Calculated properties

DFT-r2SCAN run on HfO2:Sr (Pca2₁, 9.38% cation-site substitution, 4.69% of O sites vacant for charge balance), stress-free, one quasi-random Hf29Sr3O61 cell, single domain, axis 1 the long one and 3 along the polarization as counted from fluorite (remark: not checked against measurements; the polar phase is strongly distorted; uncertain, as one strain is very soft; functionals disagree widely) finished: piezoelectric modulus d33 = -1.8 pm/V
transition-state theory on r²SCAN+rVV10 run on amorphous Al2O3, reaction Al-O + CH3OH → Al-OCH3 + H-O of one molecule with one Al-O bond, at one 1.73 Å bond picked for a low transition state, with the attacked Al bonded to 4 O, and the leaving O to 3 Al at angles of 127° and 134° to the bond (remark: not checked against measurements; a learned potential made the glass; other bonds change too; the search is unsure in glasses with a metal; includes the molecule's move from another atom, where it may react more easily; the attacked bond doesn't fully break; no tunnelling or back reaction) finished: log10 of the rate constant in s⁻¹ from the pre-reaction complex at 400 °C = 11.4, log10 of the rate constant in s⁻¹ from the pre-reaction complex at 900 °C = 12.3
rev-vdW-DF2 run on CCHCHC* → CHCHC* + C* step on silicon-terminated C54-TiSi2(111) (remark: this method missed its lab check; the surface itself rearranges; a much lower path may exist) finished: activation barrier relative to the adsorbed reactant = 1.17 eV
DFT-r2SCAN run on β-gallium oxide (space group #12), interstitial O neighboring Ga-site Al, in its lowest form at each charge (remark: the supercell may bias an open shell's anisotropy; not checked against measurements) finished: lowest principal value of the defect elastic dipole, q = +1, Fermi energy at the valence-band maximum (expansion positive) = 3.8 eV, middle of the three eigenvalues of the elastic dipole P, charge state q = +1, Fermi level pinned at the VBM, P > 0 for expansion = 5.9 eV, largest eigenvalue of the defect force-dipole tensor at charge +1, with the Fermi level at the valence band edge (positive when the defect expands the lattice) = 10.7 eV
rev-vdW-DF2 run on α-cristobalite SiO2(101) surface with 4.9 single silanol groups per nm², band of the O-H stretch of hydrogen-bonded OH bonded to Si (2 modes per cell) at the reacting site before the step Hf-O-H* + HfCl4 → Hf-O-HfCl3* + HCl (earlier: HfCl4 binds at O-H and loses Cl as HCl, then H2O replaces the grafted group's Cl with OH, releasing HCl (three times)), 1.6 nm² cell finished: ⟨d⟩ of the stretching bonds = 0.995 Å
LAK on r²SCAN geometries run on amorphous indium gallium zinc oxide with an atomic ratio of In:Ga:Zn = 3:1:1, In atom (bonded to 6 O at 2.15 to 2.40 Å), defect-free, quenched sample 1 (remark: such values missed their lab check, which had only other elements; a learned potential made the glass) finished: C_Q (e²qQ/h) of ¹¹⁵In = 159 MHz
LAK on r²SCAN geometries run on amorphous InGaZnO4 of low density (5.24 g/cm³), O atom (bonded to 3 In and 1 Ga; 3.14 Å from the defect) at an O vacancy (charge 0; the missing O was bonded to 2 Ga and 1 Zn; nearest metals Ga at 1.4 Å, Ga at 1.6 Å, Zn at 2.2 Å, Ga at 3.3 Å and In at 3.3 Å) (remark: such values missed their lab check; a learned potential made the glass; the sign means little, as η is near 1) finished: ¹⁷O quadrupolar coupling constant C_Q = 2.28 MHz
ωB97M-V//ωB97X-D3(BJ) run on PtO⁺ formation from gaseous PtOBr⁺ by neutral loss of Br (remark: not checked against measurements) finished: dissociation energy D_0 = 2.17 eV
DFT-r2SCAN run on Cu impurity at the (20-21) symmetric tilt boundary with [1-210] tilt axis in hexagonal close-packed Ru, substituting on the most compressed Ru site, one solute atom per 0.72 nm² (remark: this method missed its lab check) finished: impurity segregation energy with respect to the substitutional position in bulk Ru (negative = attractive) = -0.35 eV
DFT-HSE06 run on diamond cubic silicon (space group #227), substitutional Fe dopant, charge -1, spin 5/2, about Td symmetry, nucleus: Fe with 4 Si at 2.39 Å, part of the defect and with the most spin (remark: transition-metal guests' couplings missed their lab check; the orbital term is left out, and may be large) finished: principal value of A(⁵⁷Fe) closest to zero = -6.34 MHz, intermediate-magnitude eigenvalue of the iron-57 hyperfine A-tensor = -6.34 MHz, largest-magnitude principal value of the ⁵⁷Fe hyperfine tensor = -6.34 MHz, core-electron contribution to the iron-57 contact hyperfine constant = -22.8 MHz
DFT-PBEsol run on tetragonal P42/nmc phase of Hf0.5Zr0.5O2 with Al (3.12% of cation sites) and Y (3.12% of cation sites), charge-balanced by vacancies on 1.56% of the O sublattice, stress-free, one quasi-random Hf15Zr15AlYO63 cell (remark: the same calculation in r2SCAN+rVV10 missed its lab check) finished: relative energy with respect to the ferroelectric Pca2_1 phase = 12.5 meV per formula unit
ωB97X-D3(BJ) run on gaseous GeHCl2⁺, singlet, cation of: dichlorogermyl radical finished: Ge–H distance = 1.515 Å, Ge–Cl distance (center to ligand) = 2.039 Å, Cl–Ge–Cl valence angle = 118 deg, angle subtended at Ge by Cl and H = 121 deg